Simulation summary

r2SCAN+rVV10 predicts that the reaction SiCl2(g) + Cl* → SiCl3* (insertion in a surface bond) at a surface Si atom on Si(001) surface with a 2×1 surface unit cell and Cl termination (2.36 nm² cell) has a zero-point vibrational contribution to the activation energy out of the adsorbed precursor state of 0.00 eV, a zero-point correction to ETS, with the separated reactants as the zero of energy of 0.02 eV, a ZPE shift of the initial-state adsorption energy (before reaction) of 0.01 eV and a zero-point correction to ΔE_rxn, from the separated reactants to the product of 0.07 eV.

r2SCAN+rVV10 gives a rearranged form of amorphous SiO2 with F, after adsorbing 4.1 HF per nm² (1.45 nm² cell) (remark: a rebuilt layer, which a real surface needn't reach; from a provisional projection; one patch of a glass that a learned potential made) an initial-state average ICOHP of the back bonds to Si left unbroken, for surface O that gains 1 added H neighbors of -9.04 eV and a mean ICOHP per intact O–Si back bond in the modified surface, surface O carrying 1 added H of -9.24 eV.

r2SCAN+rVV10//rev-vdW-DF2 gives the reaction WCl5* → WCl4* + Cl* on Si-terminated tetragonal WSi2(112) precovered with 14.5 Si per nm² (1.24 nm² cell) (remark: the same calculation in rev-vdW-DF2 missed its lab check on clean surfaces' barriers; the surface itself rearranges; an adsorbed state may be short-lived; the search may have missed a lower arrangement of the layer) a reverse Ea relative to isolated adsorbed products of 1.00 eV.

r2SCAN with HSE06 band edges gives a substitutional Pd impurity at the Ga site (PdGa) in wurtzite gallium nitride (No. 186) a maximum stable charge state, q_max of 2 e.

HSE06 predicts that Ti_Mo–V_Te complex in free-standing monolayer 2H-MoTe2 (remark: such sites, shapes and spins missed their lab check) has a nearest-neighbour Ti–Te distance in charge state -2 of 2.68 Å and a q_Bader(Ti), charge state -2 of 1.42 e.

one-shot HSE06 on r2SCAN+rVV10 orbitals and geometries predicts that an m-HfO2 (001) slab in vacuum (P21/c, 8 cation layers) (bare) (remark: not checked against measurements; the k-mesh can miss a band edge) has a VBM depth below the mean vacuum level of the two faces of 8.16 eV, an Eea averaged over the two sides of 2.77 eV and a calculated E_gap (counting any surface states) of 5.39 eV.

rev-vdW-DF2 predicts that O2 adsorbed on Ir(111) precovered with 3.1 acac per nm² (1.61 nm² cell, acac: acetylacetonate) (remark: this method missed its lab check on clean surfaces; the layer rearranges into a lower form than its reference; an adsorbed state may be short-lived; the layer has a lower arrangement that the search missed; the search may have missed a lower arrangement of the layer) has an adsorbate binding energy (negative = attractive) of -1.47 eV.

r2SCAN gives wurtzite GaN with 2.08% Zn on the cation sublattice and 2.08% O on the anion sublattice (stress-free, one quasi-random Ga47ZnN47O cell, uniform polarization reversal through the layered hexagonal structure) (remark: not checked against measurements) a switching barrier Eb of 482.0 meV per formula unit and a total energy change on polarization reversal with the dopant configuration frozen of 0.0 meV per formula unit.

PBE0-D3(BJ)//ωB97X-D3(BJ) gives the gas-phase dissociative ionization e⁻ + Ge(NH2) → Ge + NH2⁺ + 2 e⁻ (remark: not checked against measurements; an atom's spin-orbit lowering may be too small) a thermodynamic threshold energy at 0 K of 14.70 eV.

CCSD(T)//ωB97X-D3(BJ) predicts that the gas-phase dissociative electron attachment e⁻ + SeO2Br → SeOBr + O⁻ (remark: not checked against measurements) has a thermodynamic threshold energy at 0 K of 1.11 eV.

dielectric-dependent range-separated hybrid r2SCAN gives intralayer Se interstitial in free-standing monolayer 2H-MoSe2 (remark: the same atoms are lower as another defect; such values missed their lab check) a trap level Et − Ev (2+/+) of 0.18 eV, a trap depth Ec − Et (2+/+) of 2.25 eV, a (+2/+1) transition level referenced to vacuum of -5.80 eV, a trap level Et − Ev (+/0) of 0.93 eV, a donor ionization energy (+/0) of 1.50 eV and a (+1/0) transition level referenced to vacuum of -5.05 eV.

r2SCAN predicts that a Zn atom (bonded to 4 O; 3.76 Å from the defect) at interstitial H (charge +1; as a hydroxyl; nearest metals Zn at 2.5 Å, In at 2.5 Å, Zn at 2.7 Å, In at 2.8 Å and Ga at 3.5 Å) in amorphous In-Ga-Zn-O (In:Ga:Zn = 3:1:2) (remark: such values missed their lab check; a learned potential made the glass; includes a lasting rearrangement of the glass) has a zinc-67 quadrupolar coupling C_Q of -15.2 MHz and an asymmetry parameter η of the electric field gradient tensor of 0.65.